Simulation summary

formula, space group, case, experiment, theory, remark, result
ordered GaP0.5As0.5, Pm, -, -, PBE, -, directional harmonic mean hole mass ⟨1/mh*⟩⁻¹ 0.115 m0
InGaCdO4, R3m, sheared by +6.75% between the [1-100] and [11-20] axes, -, PBE+D3(BJ), -, directional harmonic mean hole mass ⟨1/mh*⟩⁻¹ 0.884 m0; strain energy per atom 7.357 meV/atom; shear component of the stress tensor 2.649 GPa
ordered Zr0.5Ti0.5CoAs, P-4m2, -, -, r2SCAN+rVV10, -, directional harmonic mean hole mass ⟨1/mh*⟩⁻¹ 1.062 m0
ordered Ge0.1875Si0.8125, Cm, -, -, AM05, -, directional harmonic mean hole mass ⟨1/mh*⟩⁻¹ 0.174 m0
marcasite-type RuP2, Pnnm, +3% uniaxial strain along [100], -, TPSS, -, directional harmonic mean hole mass ⟨1/mh*⟩⁻¹ 0.250 m0
ordered Sc0.5In0.5N, R-3m, -, -, r²SCAN, -, directional harmonic mean hole mass ⟨1/mh*⟩⁻¹ 0.426 m0
3R-MoSe2, -, "(0001) plane strained biaxially by +1.5%, remaining dimensions unchanged", "MoSe2 (phase not stated): hole mass 0.75 m_e (monolayer, spin-resolved, heavier of two spin-split valence bands)", LDA, -, directional harmonic mean hole mass ⟨1/mh*⟩⁻¹ 0.836 m0; strain energy per atom 6.123 meV/atom; mean biaxial stress (tension positive) 3.442 GPa
LaYLu2O6, P4/mmm, -, -, PBEsol, doubtful, directional harmonic mean hole mass ⟨1/mh*⟩⁻¹ 0.791 m0
K2CuBiBr6, Fm-3m, on the lattice of K2CuBiI6, -, r2SCAN+D3(BJ), -, directional harmonic mean hole mass ⟨1/mh*⟩⁻¹ 0.759 m0
ordered CaZr0.5Ti0.5O3, Pmm2, -, -, PBE, doubtful, directional harmonic mean hole mass ⟨1/mh*⟩⁻¹ 1.738 m0
α-Si3N4, P31c, +1.2% uniaxial strain parallel to [0001], -, LDA, -, directional harmonic mean hole mass ⟨1/mh*⟩⁻¹ 1.425 m0
spinel CdY2Se4, Fd-3m, +2.25% shear strain between [110] and [001], -, r²SCAN, -, directional harmonic mean hole mass ⟨1/mh*⟩⁻¹ 0.428 m0; strain energy per atom 1.175 meV/atom; shear component of the stress tensor 0.577 GPa